Relaxed structures from a DFT study of an adlayer of chd on Ir(100)

They can include metastable forms and reference structures, such as a clean host or a free molecule. Learned potentials proposed many of the starting structures, and made any amorphous part.

A slab (C6H8Ir125), relaxed in rev-vdW-DF2 with the first 75 atoms held:
139
Lattice="13.643 0 0 0 13.643 0 0 0 27.5" pbc="T T F"
Ir 0 0 6
Ir 2.729 0 6
Ir 5.457 0 6
Ir 8.186 0 6
Ir 10.914 0 6
Ir 0 2.729 6
Ir 2.729 2.729 6
Ir 5.457 2.729 6
Ir 8.186 2.729 6
Ir 10.914 2.729 6
Ir 0 5.457 6
Ir 2.729 5.457 6
Ir 5.457 5.457 6
Ir 8.186 5.457 6
Ir 10.914 5.457 6
Ir 0 8.186 6
Ir 2.729 8.186 6
Ir 5.457 8.186 6
Ir 8.186 8.186 6
Ir 10.914 8.186 6
Ir 0 10.914 6
Ir 2.729 10.914 6
Ir 5.457 10.914 6
Ir 8.186 10.914 6
Ir 10.914 10.914 6
Ir 1.364 1.364 7.929
Ir 4.093 1.364 7.929
Ir 6.822 1.364 7.929
Ir 9.55 1.364 7.929
Ir 12.279 1.364 7.929
Ir 1.364 4.093 7.929
Ir 4.093 4.093 7.929
Ir 6.822 4.093 7.929
Ir 9.55 4.093 7.929
Ir 12.279 4.093 7.929
Ir 1.364 6.822 7.929
Ir 4.093 6.822 7.929
Ir 6.822 6.822 7.929
Ir 9.55 6.822 7.929
Ir 12.279 6.822 7.929
Ir 1.364 9.55 7.929
Ir 4.093 9.55 7.929
Ir 6.822 9.55 7.929
Ir 9.55 9.55 7.929
Ir 12.279 9.55 7.929
Ir 1.364 12.279 7.929
Ir 4.093 12.279 7.929
Ir 6.822 12.279 7.929
Ir 9.55 12.279 7.929
Ir 12.279 12.279 7.929
Ir 0 0 9.859
Ir 2.729 0 9.859
Ir 5.457 0 9.859
Ir 8.186 0 9.859
Ir 10.914 0 9.859
Ir 0 2.729 9.859
Ir 2.729 2.729 9.859
Ir 5.457 2.729 9.859
Ir 8.186 2.729 9.859
Ir 10.914 2.729 9.859
Ir 0 5.457 9.859
Ir 2.729 5.457 9.859
Ir 5.457 5.457 9.859
Ir 8.186 5.457 9.859
Ir 10.914 5.457 9.859
Ir 0 8.186 9.859
Ir 2.729 8.186 9.859
Ir 5.457 8.186 9.859
Ir 8.186 8.186 9.859
Ir 10.914 8.186 9.859
Ir 0 10.914 9.859
Ir 2.729 10.914 9.859
Ir 5.457 10.914 9.859
Ir 8.186 10.914 9.859
Ir 10.914 10.914 9.859
Ir 1.372 1.364 11.799
Ir 4.094 1.364 11.841
Ir 6.82 1.364 11.807
Ir 9.55 1.364 11.808
Ir 12.273 1.364 11.82
Ir 1.36 4.097 11.818
Ir 4.092 4.09 11.825
Ir 6.822 4.096 11.808
Ir 9.553 4.095 11.81
Ir 12.277 4.092 11.825
Ir 1.362 6.824 11.806
Ir 4.098 6.822 11.806
Ir 6.823 6.823 11.811
Ir 9.549 6.822 11.811
Ir 12.273 6.822 11.806
Ir 1.362 9.547 11.806
Ir 4.098 9.549 11.806
Ir 6.823 9.549 11.811
Ir 9.549 9.55 11.811
Ir 12.273 9.55 11.806
Ir 1.36 12.275 11.818
Ir 4.092 12.281 11.825
Ir 6.822 12.275 11.808
Ir 9.553 12.277 11.81
Ir 12.277 12.28 11.825
Ir 10.897 0.001 13.634
Ir 5.477 2.731 13.635
Ir 8.185 2.73 13.63
Ir 10.897 2.728 13.634
Ir 2.729 5.481 13.621
Ir 5.46 5.458 13.631
Ir 8.186 5.457 13.63
Ir 10.914 5.458 13.632
Ir 13.64 5.475 13.63
Ir 2.73 8.186 13.628
Ir 5.457 8.186 13.63
Ir 8.186 8.186 13.629
Ir 10.914 8.186 13.63
Ir 13.639 8.186 13.629
Ir 2.729 10.89 13.621
Ir 5.46 10.914 13.631
Ir 8.186 10.915 13.63
Ir 10.914 10.913 13.632
Ir 13.64 10.897 13.63
Ir 5.477 13.641 13.635
Ir 8.185 13.641 13.63
Ir 0.02 0.018 13.669
Ir 0.02 2.711 13.669
Ir 2.716 2.749 13.673
Ir 2.716 13.623 13.672
C 0.74 0.619 15.648
C 0.74 2.11 15.648
C 2.081 2.766 15.727
C 2.082 13.606 15.727
H 1.972 3.838 15.947
H 1.974 12.534 15.948
H 13.588 0.165 16.263
H 13.587 2.562 16.263
H 4.114 0.202 16.42
H 4.109 2.535 16.431
C 3.112 0.598 16.654
C 3.108 2.133 16.657
H 2.878 0.231 17.672
H 2.865 2.494 17.675

A slab (C6H8Ir125), relaxed in rev-vdW-DF2 with the first 75 atoms held:
139
Lattice="13.643 0 0 0 13.643 0 0 0 27.5" pbc="T T F"
Ir 0 0 6
Ir 2.729 0 6
Ir 5.457 0 6
Ir 8.186 0 6
Ir 10.914 0 6
Ir 0 2.729 6
Ir 2.729 2.729 6
Ir 5.457 2.729 6
Ir 8.186 2.729 6
Ir 10.914 2.729 6
Ir 0 5.457 6
Ir 2.729 5.457 6
Ir 5.457 5.457 6
Ir 8.186 5.457 6
Ir 10.914 5.457 6
Ir 0 8.186 6
Ir 2.729 8.186 6
Ir 5.457 8.186 6
Ir 8.186 8.186 6
Ir 10.914 8.186 6
Ir 0 10.914 6
Ir 2.729 10.914 6
Ir 5.457 10.914 6
Ir 8.186 10.914 6
Ir 10.914 10.914 6
Ir 1.364 1.364 7.929
Ir 4.093 1.364 7.929
Ir 6.822 1.364 7.929
Ir 9.55 1.364 7.929
Ir 12.279 1.364 7.929
Ir 1.364 4.093 7.929
Ir 4.093 4.093 7.929
Ir 6.822 4.093 7.929
Ir 9.55 4.093 7.929
Ir 12.279 4.093 7.929
Ir 1.364 6.822 7.929
Ir 4.093 6.822 7.929
Ir 6.822 6.822 7.929
Ir 9.55 6.822 7.929
Ir 12.279 6.822 7.929
Ir 1.364 9.55 7.929
Ir 4.093 9.55 7.929
Ir 6.822 9.55 7.929
Ir 9.55 9.55 7.929
Ir 12.279 9.55 7.929
Ir 1.364 12.279 7.929
Ir 4.093 12.279 7.929
Ir 6.822 12.279 7.929
Ir 9.55 12.279 7.929
Ir 12.279 12.279 7.929
Ir 0 0 9.859
Ir 2.729 0 9.859
Ir 5.457 0 9.859
Ir 8.186 0 9.859
Ir 10.914 0 9.859
Ir 0 2.729 9.859
Ir 2.729 2.729 9.859
Ir 5.457 2.729 9.859
Ir 8.186 2.729 9.859
Ir 10.914 2.729 9.859
Ir 0 5.457 9.859
Ir 2.729 5.457 9.859
Ir 5.457 5.457 9.859
Ir 8.186 5.457 9.859
Ir 10.914 5.457 9.859
Ir 0 8.186 9.859
Ir 2.729 8.186 9.859
Ir 5.457 8.186 9.859
Ir 8.186 8.186 9.859
Ir 10.914 8.186 9.859
Ir 0 10.914 9.859
Ir 2.729 10.914 9.859
Ir 5.457 10.914 9.859
Ir 8.186 10.914 9.859
Ir 10.914 10.914 9.859
Ir 1.367 1.363 11.808
Ir 4.098 1.361 11.824
Ir 6.823 1.361 11.827
Ir 9.546 1.369 11.835
Ir 12.28 1.366 11.803
Ir 1.363 4.098 11.807
Ir 4.091 4.095 11.804
Ir 6.831 4.093 11.816
Ir 9.548 4.088 11.822
Ir 12.28 4.097 11.806
Ir 1.362 6.823 11.812
Ir 4.084 6.824 11.804
Ir 6.823 6.82 11.806
Ir 9.552 6.822 11.81
Ir 12.278 6.823 11.811
Ir 1.362 9.55 11.81
Ir 4.089 9.548 11.804
Ir 6.82 9.546 11.802
Ir 9.555 9.548 11.805
Ir 12.279 9.549 11.81
Ir 1.367 12.278 11.812
Ir 4.094 12.282 11.822
Ir 6.819 12.281 11.827
Ir 9.542 12.29 11.824
Ir 12.279 12.274 11.805
Ir 0.002 0.001 13.627
Ir 2.719 0 13.637
Ir 2.711 2.732 13.625
Ir 10.934 2.733 13.63
Ir 13.64 2.729 13.626
Ir 5.423 2.755 13.634
Ir 2.728 5.458 13.63
Ir 5.453 5.479 13.617
Ir 8.184 5.468 13.631
Ir 10.914 5.456 13.63
Ir 13.641 5.457 13.63
Ir -0.001 8.187 13.63
Ir 2.727 8.188 13.63
Ir 5.455 8.186 13.625
Ir 8.185 8.182 13.627
Ir 10.914 8.186 13.63
Ir 0 10.915 13.629
Ir 2.728 10.912 13.63
Ir 5.452 10.892 13.623
Ir 8.187 10.881 13.619
Ir 10.915 10.914 13.63
Ir 10.946 13.64 13.623
Ir 8.168 2.742 13.712
Ir 5.46 13.642 13.705
Ir 8.204 13.602 13.717
H 5.648 3.111 15.473
C 5.976 0.025 15.796
C 8.294 1.012 15.799
C 7.764 2.378 15.803
C 7.451 13.497 15.774
H 9.339 0.887 16.09
C 6.31 2.528 16.235
H 7.866 12.563 16.165
H 5.471 12.765 16.168
H 8.436 3.093 16.293
C 5.581 1.244 16.626
H 4.493 1.406 16.599
H 6.246 3.276 17.046
H 5.843 1.006 17.677

A slab (C6H8Ir125), relaxed in rev-vdW-DF2 with the first 75 atoms held:
139
Lattice="13.643 0 0 0 13.643 0 0 0 27.5" pbc="T T F"
Ir 0 0 6
Ir 2.729 0 6
Ir 5.457 0 6
Ir 8.186 0 6
Ir 10.914 0 6
Ir 0 2.729 6
Ir 2.729 2.729 6
Ir 5.457 2.729 6
Ir 8.186 2.729 6
Ir 10.914 2.729 6
Ir 0 5.457 6
Ir 2.729 5.457 6
Ir 5.457 5.457 6
Ir 8.186 5.457 6
Ir 10.914 5.457 6
Ir 0 8.186 6
Ir 2.729 8.186 6
Ir 5.457 8.186 6
Ir 8.186 8.186 6
Ir 10.914 8.186 6
Ir 0 10.914 6
Ir 2.729 10.914 6
Ir 5.457 10.914 6
Ir 8.186 10.914 6
Ir 10.914 10.914 6
Ir 1.364 1.364 7.929
Ir 4.093 1.364 7.929
Ir 6.822 1.364 7.929
Ir 9.55 1.364 7.929
Ir 12.279 1.364 7.929
Ir 1.364 4.093 7.929
Ir 4.093 4.093 7.929
Ir 6.822 4.093 7.929
Ir 9.55 4.093 7.929
Ir 12.279 4.093 7.929
Ir 1.364 6.822 7.929
Ir 4.093 6.822 7.929
Ir 6.822 6.822 7.929
Ir 9.55 6.822 7.929
Ir 12.279 6.822 7.929
Ir 1.364 9.55 7.929
Ir 4.093 9.55 7.929
Ir 6.822 9.55 7.929
Ir 9.55 9.55 7.929
Ir 12.279 9.55 7.929
Ir 1.364 12.279 7.929
Ir 4.093 12.279 7.929
Ir 6.822 12.279 7.929
Ir 9.55 12.279 7.929
Ir 12.279 12.279 7.929
Ir 0 0 9.859
Ir 2.729 0 9.859
Ir 5.457 0 9.859
Ir 8.186 0 9.859
Ir 10.914 0 9.859
Ir 0 2.729 9.859
Ir 2.729 2.729 9.859
Ir 5.457 2.729 9.859
Ir 8.186 2.729 9.859
Ir 10.914 2.729 9.859
Ir 0 5.457 9.859
Ir 2.729 5.457 9.859
Ir 5.457 5.457 9.859
Ir 8.186 5.457 9.859
Ir 10.914 5.457 9.859
Ir 0 8.186 9.859
Ir 2.729 8.186 9.859
Ir 5.457 8.186 9.859
Ir 8.186 8.186 9.859
Ir 10.914 8.186 9.859
Ir 0 10.914 9.859
Ir 2.729 10.914 9.859
Ir 5.457 10.914 9.859
Ir 8.186 10.914 9.859
Ir 10.914 10.914 9.859
Ir 1.365 1.358 11.813
Ir 4.087 1.369 11.808
Ir 6.823 1.361 11.808
Ir 9.548 1.364 11.807
Ir 12.292 1.379 11.824
Ir 1.365 4.093 11.835
Ir 4.087 4.093 11.809
Ir 6.824 4.093 11.807
Ir 9.546 4.094 11.81
Ir 12.293 4.094 11.834
Ir 1.362 6.826 11.818
Ir 4.083 6.813 11.813
Ir 6.82 6.825 11.809
Ir 9.544 6.824 11.804
Ir 12.288 6.811 11.82
Ir 6.821 9.55 11.811
Ir 1.365 9.554 11.807
Ir 4.097 9.551 11.804
Ir 9.548 9.552 11.807
Ir 12.273 9.552 11.803
Ir 1.365 12.273 11.806
Ir 4.098 12.276 11.805
Ir 6.822 12.279 11.812
Ir 9.548 12.278 11.808
Ir 12.273 12.279 11.804
Ir 8.187 -0.001 13.629
Ir 5.467 2.727 13.625
Ir 8.178 2.728 13.63
Ir 10.892 2.724 13.627
Ir 5.468 5.457 13.626
Ir 8.181 5.459 13.628
Ir 10.892 5.466 13.622
Ir 2.731 8.203 13.626
Ir 5.456 8.188 13.63
Ir 8.185 8.188 13.63
Ir 10.91 8.19 13.626
Ir 13.64 8.21 13.616
Ir 2.73 10.914 13.627
Ir 5.457 10.914 13.629
Ir 8.185 10.915 13.628
Ir 10.914 10.914 13.628
Ir 13.641 10.915 13.624
Ir 0 13.621 13.618
Ir 2.732 13.626 13.625
Ir 5.456 13.641 13.629
Ir 10.913 13.64 13.627
Ir 2.789 2.689 13.656
Ir 13.599 2.679 13.745
Ir 2.797 5.489 13.675
Ir 13.578 5.507 13.754
C 1.269 4.856 15.428
C 1.232 3.381 15.485
H 2.19 2.867 15.749
H 2.275 5.338 15.653
C 0.011 2.7 15.873
C 0.108 5.611 15.87
H 11.581 3.278 15.96
H 0.312 6.651 16.149
H 0.151 1.67 16.218
C 12.512 3.438 16.548
H 11.779 5.485 16.701
C 12.736 4.943 16.767
H 12.319 2.955 17.521
H 13.104 5.099 17.8

A slab (C12H16Ir125), relaxed in rev-vdW-DF2 with the first 75 atoms held:
153
Lattice="13.643 0 0 0 13.643 0 0 0 27.5" pbc="T T F"
Ir 0 0 6
Ir 2.729 0 6
Ir 5.457 0 6
Ir 8.186 0 6
Ir 10.914 0 6
Ir 0 2.729 6
Ir 2.729 2.729 6
Ir 5.457 2.729 6
Ir 8.186 2.729 6
Ir 10.914 2.729 6
Ir 0 5.457 6
Ir 2.729 5.457 6
Ir 5.457 5.457 6
Ir 8.186 5.457 6
Ir 10.914 5.457 6
Ir 0 8.186 6
Ir 2.729 8.186 6
Ir 5.457 8.186 6
Ir 8.186 8.186 6
Ir 10.914 8.186 6
Ir 0 10.914 6
Ir 2.729 10.914 6
Ir 5.457 10.914 6
Ir 8.186 10.914 6
Ir 10.914 10.914 6
Ir 1.364 1.364 7.929
Ir 4.093 1.364 7.929
Ir 6.822 1.364 7.929
Ir 9.55 1.364 7.929
Ir 12.279 1.364 7.929
Ir 1.364 4.093 7.929
Ir 4.093 4.093 7.929
Ir 6.822 4.093 7.929
Ir 9.55 4.093 7.929
Ir 12.279 4.093 7.929
Ir 1.364 6.822 7.929
Ir 4.093 6.822 7.929
Ir 6.822 6.822 7.929
Ir 9.55 6.822 7.929
Ir 12.279 6.822 7.929
Ir 1.364 9.55 7.929
Ir 4.093 9.55 7.929
Ir 6.822 9.55 7.929
Ir 9.55 9.55 7.929
Ir 12.279 9.55 7.929
Ir 1.364 12.279 7.929
Ir 4.093 12.279 7.929
Ir 6.822 12.279 7.929
Ir 9.55 12.279 7.929
Ir 12.279 12.279 7.929
Ir 0 0 9.859
Ir 2.729 0 9.859
Ir 5.457 0 9.859
Ir 8.186 0 9.859
Ir 10.914 0 9.859
Ir 0 2.729 9.859
Ir 2.729 2.729 9.859
Ir 5.457 2.729 9.859
Ir 8.186 2.729 9.859
Ir 10.914 2.729 9.859
Ir 0 5.457 9.859
Ir 2.729 5.457 9.859
Ir 5.457 5.457 9.859
Ir 8.186 5.457 9.859
Ir 10.914 5.457 9.859
Ir 0 8.186 9.859
Ir 2.729 8.186 9.859
Ir 5.457 8.186 9.859
Ir 8.186 8.186 9.859
Ir 10.914 8.186 9.859
Ir 0 10.914 9.859
Ir 2.729 10.914 9.859
Ir 5.457 10.914 9.859
Ir 8.186 10.914 9.859
Ir 10.914 10.914 9.859
Ir 1.375 1.365 11.796
Ir 4.096 1.364 11.834
Ir 6.819 1.364 11.834
Ir 9.539 1.364 11.796
Ir 12.279 1.364 11.827
Ir 1.358 4.099 11.817
Ir 4.092 4.094 11.819
Ir 6.823 4.094 11.819
Ir 9.557 4.099 11.817
Ir 12.278 4.088 11.84
Ir 1.363 6.824 11.805
Ir 4.097 6.824 11.805
Ir 6.818 6.824 11.805
Ir 9.552 6.824 11.805
Ir 12.279 6.823 11.8
Ir 1.363 9.548 11.805
Ir 4.097 9.547 11.805
Ir 6.818 9.547 11.805
Ir 9.552 9.548 11.805
Ir 12.279 9.549 11.8
Ir 1.358 12.273 11.817
Ir 4.092 12.278 11.819
Ir 6.823 12.278 11.819
Ir 9.557 12.273 11.817
Ir 12.279 12.284 11.84
Ir 5.457 2.733 13.641
Ir 2.73 5.481 13.62
Ir 5.457 5.458 13.631
Ir 8.185 5.481 13.62
Ir 10.917 5.477 13.632
Ir 13.641 5.477 13.632
Ir 2.729 8.186 13.627
Ir 5.457 8.186 13.629
Ir 8.185 8.186 13.627
Ir 10.918 8.186 13.628
Ir 13.64 8.186 13.628
Ir 2.73 10.891 13.62
Ir 5.457 10.913 13.631
Ir 8.185 10.891 13.62
Ir 10.917 10.894 13.632
Ir 13.641 10.894 13.632
Ir 5.457 13.639 13.641
Ir 0.039 0.018 13.672
Ir 10.876 0.018 13.672
Ir 0.039 2.71 13.671
Ir 10.875 2.71 13.672
Ir 2.721 2.751 13.672
Ir 8.194 2.75 13.671
Ir 2.72 13.622 13.67
Ir 8.194 13.621 13.671
C 0.756 0.618 15.65
C 10.161 0.617 15.649
C 0.75 2.112 15.648
C 10.161 2.111 15.649
C 2.092 2.77 15.727
C 8.818 2.765 15.728
C 2.101 13.61 15.728
C 8.818 13.605 15.727
H 1.981 3.842 15.947
H 8.926 3.838 15.949
H 8.926 12.533 15.949
H 1.996 12.538 15.951
H 10.949 0.165 16.274
H 13.613 0.163 16.275
H 10.949 2.563 16.274
H 13.604 2.561 16.274
H 4.135 0.223 16.398
H 6.79 0.199 16.424
H 6.794 2.534 16.437
H 4.109 2.557 16.462
C 3.132 0.604 16.653
C 7.792 0.596 16.66
C 3.11 2.14 16.671
C 7.795 2.131 16.664
H 2.918 0.224 17.671
H 8.027 0.228 17.678
H 2.845 2.488 17.688
H 8.04 2.493 17.682

A slab (C12H16Ir125), relaxed in rev-vdW-DF2 with the first 75 atoms held:
153
Lattice="13.643 0 0 0 13.643 0 0 0 27.5" pbc="T T F"
Ir 0 0 6
Ir 2.729 0 6
Ir 5.457 0 6
Ir 8.186 0 6
Ir 10.914 0 6
Ir 0 2.729 6
Ir 2.729 2.729 6
Ir 5.457 2.729 6
Ir 8.186 2.729 6
Ir 10.914 2.729 6
Ir 0 5.457 6
Ir 2.729 5.457 6
Ir 5.457 5.457 6
Ir 8.186 5.457 6
Ir 10.914 5.457 6
Ir 0 8.186 6
Ir 2.729 8.186 6
Ir 5.457 8.186 6
Ir 8.186 8.186 6
Ir 10.914 8.186 6
Ir 0 10.914 6
Ir 2.729 10.914 6
Ir 5.457 10.914 6
Ir 8.186 10.914 6
Ir 10.914 10.914 6
Ir 1.364 1.364 7.929
Ir 4.093 1.364 7.929
Ir 6.822 1.364 7.929
Ir 9.55 1.364 7.929
Ir 12.279 1.364 7.929
Ir 1.364 4.093 7.929
Ir 4.093 4.093 7.929
Ir 6.822 4.093 7.929
Ir 9.55 4.093 7.929
Ir 12.279 4.093 7.929
Ir 1.364 6.822 7.929
Ir 4.093 6.822 7.929
Ir 6.822 6.822 7.929
Ir 9.55 6.822 7.929
Ir 12.279 6.822 7.929
Ir 1.364 9.55 7.929
Ir 4.093 9.55 7.929
Ir 6.822 9.55 7.929
Ir 9.55 9.55 7.929
Ir 12.279 9.55 7.929
Ir 1.364 12.279 7.929
Ir 4.093 12.279 7.929
Ir 6.822 12.279 7.929
Ir 9.55 12.279 7.929
Ir 12.279 12.279 7.929
Ir 0 0 9.859
Ir 2.729 0 9.859
Ir 5.457 0 9.859
Ir 8.186 0 9.859
Ir 10.914 0 9.859
Ir 0 2.729 9.859
Ir 2.729 2.729 9.859
Ir 5.457 2.729 9.859
Ir 8.186 2.729 9.859
Ir 10.914 2.729 9.859
Ir 0 5.457 9.859
Ir 2.729 5.457 9.859
Ir 5.457 5.457 9.859
Ir 8.186 5.457 9.859
Ir 10.914 5.457 9.859
Ir 0 8.186 9.859
Ir 2.729 8.186 9.859
Ir 5.457 8.186 9.859
Ir 8.186 8.186 9.859
Ir 10.914 8.186 9.859
Ir 0 10.914 9.859
Ir 2.729 10.914 9.859
Ir 5.457 10.914 9.859
Ir 8.186 10.914 9.859
Ir 10.914 10.914 9.859
Ir 1.36 1.361 11.815
Ir 4.093 1.367 11.819
Ir 6.821 1.36 11.835
Ir 9.543 1.363 11.799
Ir 12.282 1.368 11.831
Ir 1.371 4.095 11.799
Ir 4.093 4.097 11.835
Ir 6.821 4.09 11.819
Ir 9.554 4.097 11.815
Ir 12.275 4.09 11.831
Ir 1.359 6.825 11.817
Ir 4.09 6.82 11.822
Ir 6.816 6.826 11.801
Ir 9.555 6.825 11.804
Ir 12.283 6.821 11.819
Ir 4.096 9.549 11.805
Ir 9.551 9.548 11.805
Ir 1.363 9.552 11.805
Ir 6.818 9.551 11.805
Ir 12.279 9.55 11.8
Ir 1.359 12.275 11.804
Ir 4.098 12.274 11.801
Ir 6.824 12.28 11.822
Ir 9.555 12.275 11.817
Ir 12.275 12.279 11.819
Ir 5.457 2.729 13.64
Ir 5.474 5.46 13.635
Ir 8.184 5.482 13.619
Ir 10.901 5.475 13.633
Ir 2.729 8.209 13.619
Ir 5.46 8.187 13.63
Ir 8.185 8.185 13.627
Ir 10.918 8.187 13.629
Ir 13.64 8.203 13.63
Ir 2.73 10.915 13.627
Ir 5.454 10.914 13.63
Ir 8.185 10.891 13.619
Ir 10.917 10.897 13.63
Ir 13.639 10.914 13.629
Ir 0.013 13.625 13.633
Ir 2.731 13.618 13.619
Ir 5.44 13.64 13.635
Ir 10.895 0.018 13.673
Ir 0.038 2.744 13.673
Ir 2.72 2.71 13.671
Ir 8.194 2.747 13.672
Ir 10.876 2.713 13.673
Ir 0.019 5.439 13.673
Ir 2.718 5.479 13.673
Ir 8.197 13.621 13.672
C 10.173 0.621 15.648
C 10.165 2.115 15.649
C 0.75 3.342 15.649
C 0.741 4.836 15.648
C 2.095 2.693 15.728
C 8.819 2.764 15.728
C 2.082 5.495 15.725
C 8.832 13.605 15.724
H 1.992 1.62 15.949
H 8.922 3.836 15.95
H 1.971 6.567 15.945
H 8.944 12.533 15.944
H 10.966 0.173 16.271
H 10.95 2.569 16.276
H 13.607 2.888 16.276
H 13.592 5.284 16.271
H 6.803 0.188 16.428
H 6.795 2.521 16.435
H 4.122 2.94 16.425
H 4.109 5.273 16.436
C 7.803 0.589 16.659
C 7.798 2.125 16.663
C 3.119 3.332 16.66
C 3.109 4.867 16.661
H 8.045 0.224 17.677
H 8.04 2.487 17.681
H 2.884 2.965 17.679
H 2.861 5.228 17.678

A slab (C12H16Ir125), relaxed in rev-vdW-DF2 with the first 75 atoms held:
153
Lattice="13.643 0 0 0 13.643 0 0 0 27.5" pbc="T T F"
Ir 0 0 6
Ir 2.729 0 6
Ir 5.457 0 6
Ir 8.186 0 6
Ir 10.914 0 6
Ir 0 2.729 6
Ir 2.729 2.729 6
Ir 5.457 2.729 6
Ir 8.186 2.729 6
Ir 10.914 2.729 6
Ir 0 5.457 6
Ir 2.729 5.457 6
Ir 5.457 5.457 6
Ir 8.186 5.457 6
Ir 10.914 5.457 6
Ir 0 8.186 6
Ir 2.729 8.186 6
Ir 5.457 8.186 6
Ir 8.186 8.186 6
Ir 10.914 8.186 6
Ir 0 10.914 6
Ir 2.729 10.914 6
Ir 5.457 10.914 6
Ir 8.186 10.914 6
Ir 10.914 10.914 6
Ir 1.364 1.364 7.929
Ir 4.093 1.364 7.929
Ir 6.822 1.364 7.929
Ir 9.55 1.364 7.929
Ir 12.279 1.364 7.929
Ir 1.364 4.093 7.929
Ir 4.093 4.093 7.929
Ir 6.822 4.093 7.929
Ir 9.55 4.093 7.929
Ir 12.279 4.093 7.929
Ir 1.364 6.822 7.929
Ir 4.093 6.822 7.929
Ir 6.822 6.822 7.929
Ir 9.55 6.822 7.929
Ir 12.279 6.822 7.929
Ir 1.364 9.55 7.929
Ir 4.093 9.55 7.929
Ir 6.822 9.55 7.929
Ir 9.55 9.55 7.929
Ir 12.279 9.55 7.929
Ir 1.364 12.279 7.929
Ir 4.093 12.279 7.929
Ir 6.822 12.279 7.929
Ir 9.55 12.279 7.929
Ir 12.279 12.279 7.929
Ir 0 0 9.859
Ir 2.729 0 9.859
Ir 5.457 0 9.859
Ir 8.186 0 9.859
Ir 10.914 0 9.859
Ir 0 2.729 9.859
Ir 2.729 2.729 9.859
Ir 5.457 2.729 9.859
Ir 8.186 2.729 9.859
Ir 10.914 2.729 9.859
Ir 0 5.457 9.859
Ir 2.729 5.457 9.859
Ir 5.457 5.457 9.859
Ir 8.186 5.457 9.859
Ir 10.914 5.457 9.859
Ir 0 8.186 9.859
Ir 2.729 8.186 9.859
Ir 5.457 8.186 9.859
Ir 8.186 8.186 9.859
Ir 10.914 8.186 9.859
Ir 0 10.914 9.859
Ir 2.729 10.914 9.859
Ir 5.457 10.914 9.859
Ir 8.186 10.914 9.859
Ir 10.914 10.914 9.859
Ir 1.366 1.368 11.818
Ir 4.095 1.361 11.812
Ir 6.821 1.367 11.823
Ir 9.548 1.363 11.807
Ir 12.275 1.363 11.804
Ir 1.361 4.089 11.814
Ir 4.106 4.091 11.795
Ir 6.822 4.094 11.84
Ir 9.546 4.091 11.806
Ir 12.274 4.092 11.802
Ir 1.368 6.816 11.83
Ir 4.089 6.827 11.83
Ir 6.819 6.817 11.822
Ir 9.55 6.822 11.804
Ir 12.281 6.826 11.822
Ir 12.278 9.549 11.84
Ir 1.351 9.551 11.795
Ir 4.096 9.554 11.814
Ir 6.827 9.551 11.802
Ir 9.554 9.552 11.806
Ir 1.362 12.282 11.812
Ir 4.091 12.275 11.818
Ir 6.825 12.28 11.804
Ir 9.552 12.28 11.807
Ir 12.279 12.276 11.823
Ir -0.001 0.023 13.622
Ir 2.728 0 13.632
Ir 8.188 -0.001 13.631
Ir 10.912 0.001 13.631
Ir 8.205 2.727 13.634
Ir 10.915 2.727 13.629
Ir 13.624 2.728 13.632
Ir 13.623 5.432 13.624
Ir 8.205 5.46 13.635
Ir 10.911 5.458 13.63
Ir 5.477 8.211 13.624
Ir 8.189 8.185 13.63
Ir 10.895 8.183 13.635
Ir 5.476 10.915 13.632
Ir 8.185 10.916 13.629
Ir 10.896 10.916 13.634
Ir 5.458 13.62 13.622
Ir 2.749 2.744 13.668
Ir 5.448 2.709 13.674
Ir 2.749 5.422 13.668
Ir 5.446 5.478 13.676
Ir 0.011 8.165 13.677
Ir 2.708 8.221 13.668
Ir 0.01 10.934 13.673
Ir 2.708 10.899 13.668
C 3.465 3.338 15.647
C 3.459 4.832 15.647
C 2 8.811 15.647
C 1.991 10.305 15.648
C 4.81 2.688 15.726
C 4.801 5.49 15.726
C 0.658 8.151 15.726
C 0.645 10.953 15.726
H 4.705 1.615 15.945
H 4.693 6.563 15.946
H 0.767 7.078 15.945
H 0.749 12.026 15.946
H 2.672 2.883 16.264
H 2.667 5.273 16.277
H 2.792 8.371 16.277
H 2.783 10.761 16.264
H 6.836 2.929 16.436
H 6.828 5.261 16.435
H 12.257 10.699 16.413
H 12.28 8.367 16.458
C 5.832 3.324 16.661
C 5.827 4.86 16.662
C 13.28 8.78 16.668
C 13.261 10.315 16.655
H 5.589 2.959 17.678
H 5.583 5.222 17.679
H 13.542 8.428 17.685
H 13.486 10.691 17.672
